First-principles data

GGA-PBEsol predicts that O at the Σ5 (210)[001] symmetric tilt grain boundary in fcc Ag (one solute atom per 0.75 nm²) (remark: the same calculation in r2SCAN missed its lab check) has a segregation energy from an interstitial site in bulk Ag (negative if bound) (most stable site) of -0.76 eV.